Calculated properties

Calculations on the (100) surface of tetragonal Mg2IrSi2 (space group P4/mbm) (slab thickness = 12.4 Å) with HSE06 hybrid DFT yield a near-Fermi-level density of states (DOS, window half-width ≈ 0.2 eV) of 0.313 states/eV per atom.
Calculations on a (100) film of AuAg4In (about 13 Å thick (on the ordered crystal's own axes)) with DFT (PBEsol) yield a near-Fermi-level density of states (DOS, window half-width ≈ 0.2 eV) of 0.282 states/eV per atom.
With HSE06 hybrid DFT, we obtain for the (100) surface of monoclinic Pd2NiAu3Sn6 (space group C2/m) (slab thickness = 10.8 Å) a near-Fermi-level density of states (DOS, window half-width ≈ 0.2 eV) of 0.397 states/eV per atom.
Calculations on a 2D sheet of tetragonal Ni5SiSe2 (space group I4/mmm) (2-layer-thick film) with v2-sregTM yield a near-Fermi-level density of states (DOS, window half-width ≈ 0.2 eV) of 0.565 states/eV per atom.